Within DFT-LDA, TiTaNiAu in P4mm is found to have a computed E$_g$ of 0.00 eV.

B replacing C (B$_{\mathrm{C}}$) (site 2 of 2) in Si$_7$C in Cm (sublattice concentration 1/4) was studied in WC, where its electronic DOS in a window of about ±0.4 eV centered on the Fermi energy equals 0.105 states/eV per atom.

Within DFT (PBEsol), Na$_3$Ca$_2$TaO$_6$ in Fddd is found to have a computed E$_g$ of 4.29 eV.

Y$_2$LuScS$_6$ in C2/m was studied in DFT (r2SCAN), where its enthalpy of formation equals -2.35 eV/atom.

Within DFT-LDA, the (001) surface of SrCa$_4$Ag$_2$ in P2$_1$/m (slab thickness = 8.2 Å) (remark: doubtful) is found to have an electronic DOS in a window of about ±0.2 eV centered on the Fermi energy of 0.690 states/eV per atom.

Within hybrid DFT (HSE06), MgBeGe$_2$P$_3$Sb in P1 is found to have an average electron effective mass of 0.24 mₑ.

A two-dimensional (2D) nanosheet of HfZr$_2$S$_3$Se$_3$ in Cm (1-layer) was studied in rev-vdW-DF2 (remark: doubtful), where its average electron effective mass equals 0.41 mₑ.

Within DFT (PBEsol), a neutral Yb-on-Cd antisite (6-fold site) in YbCd2 in P63/mmc (36-atom cell) is found to have an electronic DOS in a window of about ±0.4 eV centered on the Fermi energy of 3.673 states/eV per atom.

The (11$\bar{2}$0) surface of Ni$_2$AuSn$_4$ in R$\bar{3}$m (slab thickness = 10.5 Å) was studied in DFT-LDA (remark: doubtful: it includes the strain energy of another functional's geometry), where its surface energy σ equals 1.06 J m⁻².

Neutral antisite Al on the Cu sublattice in ordered Hf$_{0.5}$Ti$_{0.5}$CoCuAl in P$\bar{4}$m2, no. 115 (32-atom simulation cell) was studied in DFT (PBEsol), where its electronic DOS in a window of about ±0.4 eV centered on the Fermi energy equals 0.664 states/eV per atom.

Al replacing B (Al$_{\mathrm{B}}$) in a sheet of boron monoselenide (sublattice concentration 1/32) was studied in r²SCAN+D3(BJ)-ATM, where its IP equals 5.82 eV.

Within PBE0, As replacing Sn (As$_{\mathrm{Sn}}$) in Nb$_4$SnSe$_8$ in F$\bar{4}$3m (sublattice concentration 1/4) (remark: doubtful) is found to have a computed largest spacing between adjacent energy levels near the Fermi level of 1.018 eV, a computed energy of the lowest unoccupied state relative to the highest occupied state of 1.018 eV and a net spin magnetic moment per cell of 1 μ_B.

Within DFT (PBEsol), the (001) surface of Ca$_4$YSe$_5$ in I4/mmm (slab thickness = 14.6 Å) is found to have a computed E$_g$ of 0.00 eV.

The (100) surface of Sr$_2$Cu in I4/mcm (slab thickness = 11.4 Å) was studied in hybrid DFT (HSE06), where its electronic DOS in a window of about ±0.2 eV centered on the Fermi energy equals 0.688 states/eV per atom.

Within hybrid DFT (HSE06), the (10$\bar{1}$0) surface of Ni$_3$Au$_2$CuSn$_6$ in P$\bar{3}$1m (slab thickness = 6.1 Å) (remark: doubtful: it includes the strain energy of another functional's geometry) is found to have a surface energy σ of 0.99 J m⁻².

Within DFT-LDA, Zr2TaSe6 in C2/m is found to have an electronic DOS in a window of about ±0.2 eV centered on the Fermi energy of 0.349 states/eV per atom.

Within r²SCAN+SOC, the (11$\bar{2}$0) surface of BaRh$_2$In in R$\bar{3}$m (slab thickness = 6.9 Å) is found to have an electronic DOS in a window of about ±0.2 eV centered on the Fermi energy of 0.582 states/eV per atom.

Within DFT (PBEsol), BaPd$_2$Ga in P6$_3$/mmc is found to have an electronic DOS in a window of about ±0.2 eV centered on the Fermi energy of 0.485 states/eV per atom.

Within DFT (PBEsol), Ti6N in P-31m is found to have an enthalpy of formation of -0.61 eV/atom.

Within DFT (r2SCAN), the (001) surface of TaIr in I4$_1$/amd (slab thickness = 10.4 Å) is found to have a surface energy σ of 2.89 J m⁻².

Within DFT (PBEsol), neutral antisite Pd on the Mg sublattice (Pd$_{\mathrm{Mg}}$) in MgPd$_2$Ga in Fm$\bar{3}$m (32-atom supercell, referenced to the pure elements) is found to have a defect formation enthalpy ΔH$_f$ of 0.78 eV.

Ga replacing Sn (Ga$_{\mathrm{Sn}}$) in TaFe$_2$Sn in Fm$\bar{3}$m (sublattice concentration 1/8) was studied in MS0 (remark: not the ground state; doubtful: it includes the strain energy of another functional's geometry), where its substitution energy E$_{sub}$ equals -0.13 eV.

Within HSE03, the (100) surface of Rh$_4$Ni$_3$Ge in I4/mmm (slab thickness = 3.8 Å) is found to have an electronic DOS in a window of about ±0.2 eV centered on the Fermi energy of 0.369 states/eV per atom, a near-E$_F$ spin polarization of -40.76 % and a largest atomic spin magnetic moment of 1.411 μ_B.

A two-dimensional (2D) nanosheet of Ga$_2$SeS in R3m (1-layer) was studied in DFT-LDA, where its cleavage energy E$_{cl}$ equals 0.14 J m⁻².